Computed values

GGA-PBEsol gives the AlBP$_2$ (010) surface (#8) (t$_{film}$ = 8.3 Å) an average nearest-neighbour interatomic distance of 2.010 angstrom, a slab thickness d between the centres of the outermost atoms of 7.602 angstrom and a minimum interatomic distance of 1.811 angstrom.

LDA predicts that the (110) surface of anatase-type ZrO2 (I41/amd) (5.6 Å film) has an average nearest-neighbour interatomic distance of 1.937 angstrom, a slab thickness d between the centres of the outermost atoms of 4.511 angstrom and a minimum interatomic distance of 1.912 angstrom.

PBE+D3(BJ) predicts that an atomically thin sheet of ZrTiSnSe$_6$ (#8) (number of layers: 2) has an average nearest-neighbour interatomic distance of 2.608 angstrom, a thickness between the outermost atoms of 9.357 angstrom and an average layer-to-layer distance of 6.024 angstrom.

PBE+D3(BJ) predicts that an atomically thin sheet of Ce$_2$TeI$_2$ (#166) (1L) has an average nearest-neighbour interatomic distance of 3.148 angstrom, a thickness between the outermost atoms of 7.678 angstrom and a lattice parameter along the a axis of 4.349 angstrom.

GGA-PBEsol predicts that the (0001) surface of rhombohedral Sb (R-3m) (3.7 Å film) has an average nearest-neighbour interatomic distance of 2.927 angstrom, a slab thickness d between the centres of the outermost atoms of 1.538 angstrom and a minimum interatomic distance of 2.927 angstrom.

r²SCAN gives the (100) surface of WGe2 (I4/mmm) (8.3 Å film) an average nearest-neighbour interatomic distance of 2.630 angstrom, a slab thickness d between the centres of the outermost atoms of 6.753 angstrom and a minimum interatomic distance of 2.547 angstrom.

GGA-PBEsol predicts that the TiGeSi (001) surface (#15) (t$_{film}$ = 6.5 Å) has an average nearest-neighbour interatomic distance of 2.569 angstrom, a slab thickness d between the centres of the outermost atoms of 4.656 angstrom and a minimum interatomic distance of 2.482 angstrom.

GGA-PBE gives the (001) surface of strontianite (SrCO$_3$) (#62) (t$_{film}$ = 12.7 Å) an average nearest-neighbour interatomic distance of 1.549 angstrom, a slab thickness d between the centres of the outermost atoms of 11.32 angstrom and a minimum interatomic distance of 1.286 angstrom.